When LiCuO2 (C2/m) is calculated with HSEsol, the ΔEf is -1.12 eV atom⁻¹. When LiTl2AgTe2 (P-4m2) is calculated with r2SCAN+rVV10, the ΔEf is -0.48 eV atom⁻¹. We ran GGA-PBE on BaIr2P2 (I4/mmm) and found that its ΔEf is -0.87 eV atom⁻¹. When AgCaPO4 (P3m1) is calculated with r2SCAN+rVV10, the ΔEf is -2.33 eV atom⁻¹. When Ca2AuBi (Cmcm) is calculated with r²SCAN, the ΔEf is -0.82 eV atom⁻¹. When LaBiCo2O6 (P4mm) is calculated with r²SCAN, the ΔEf is -1.82 eV atom⁻¹. We ran HSEsol on NbS4 (C2/m) and found that its ΔEf is -0.54 eV atom⁻¹. We ran r2SCAN+rVV10 on BiPd2AuO6 (Cmmm) and found that its ΔEf is -0.66 eV atom⁻¹. When Li6CoCl8 (Fm-3m) is calculated with r²SCAN, the ΔEf is -1.86 eV atom⁻¹. When Hg2WO4 (C2/c) is calculated with r²SCAN, the ΔEf is -1.50 eV atom⁻¹. In experiments on Hg2WO4 (phase not stated), the formation enthalpy is -958 kJ/mol, or -1.42 eV/atom (298 K). We ran r2SCAN+rVV10 on Bi2O3 (Pnma) and found that its ΔEf is -1.27 eV atom⁻¹. When Bi2O3 (P21/c) is measured, the formation enthalpy is -577 kJ/mol (298 K). When Tl2SrO4 (Fd-3m) is calculated with r²SCAN, the ΔEf is -1.43 eV atom⁻¹.